First-principles data

sodium indium bismuth iodide NaIn2BiI6 (space group R3, no. 146) by MACE-MPA-0 (machine-learned potential) => formation energy -0.77 eV per atom
YScInAl intermetallic (space group F-43m, no. 216) by r²SCAN => formation energy -0.49 eV per atom
BaAg2In2 intermetallic (space group P4/nmm, no. 129), (100) slab, 9.5 Å film by vdW-DF3-opt1 (remark: doubtful: it includes the strain energy of another functional's geometry) => surface energy 0.77 J/m²
Mg2SeTe (space group P4/mmm) by r²SCAN => calculated smallest direct gap 1.545 eV
TiPt7 intermetallic (space group C2/m, no. 12) by rev-vdW-DF2 => density of states within about 0.4 eV of the Fermi level 0.842 states/eV per atom
Ge6 S1 Se4 Te1 (space group P3m1, no. 156) by rev-vdW-DF2 => calculated widest gap near the Fermi level 0.216 eV, calculated gap between filled and empty levels 0.216 eV
Ge2 N8 Si1 Zr3 (space group Imm2, no. 44), In_Zr (6-fold site), 1 in 6 by GGA-PBEsol => substitution energy 5.27 eV
indium gallium nitride In3Ga5N8 (space group Cm, no. 8), neutral V_Ga (site 3 of 3), 32-atom cell, from the pure elements by r²SCAN => formation energy 7.29 eV
La5Ir2Zn5 (space group C2/m) by r2SCAN+D3(BJ)-ATM => formation energy -0.47 eV per atom
W2S3Se (space group Cm), sheet, 1 layer by r2SCAN+rVV10 => calculated band gap 1.93 eV
Au7AgIn2Sn2 intermetallic (space group C2/m, no. 12), Ge_Sn, 1 in 4 by MS-PBEl => density of states within about 0.4 eV of the Fermi level 0.343 states/eV per atom
MnAl12 intermetallic (space group Im-3, no. 204), Cd_Al, 1 in 24 by r2SCAN+SOC => density of states within about 0.4 eV of the Fermi level 0.299 states/eV per atom
NiAu intermetallic, (001)-oriented film, about 14 Å thick by PBEsol+SOC => net magnetic moment 0.25 μB per atom
AuGaBrI3 (space group P1), sheet, 2 layers by HSEsol (remark: doubtful) => electron affinity 4.27 eV
Pt5PdCu6 intermetallic (space group P2/m, no. 10), Co_Pt (next to 8 Cu and 4 Pt), 1 in 10 by r²SCAN (remark: doubtful: it includes the strain energy of another functional's geometry) => substitution energy 0.71 eV
BaPdSnSi2 (space group I4mm), neutral Si-on-Sn antisite, 25-atom cell, from the pure elements by SCAN (remark: doubtful: it includes the strain energy of another functional's geometry) => formation energy 0.19 eV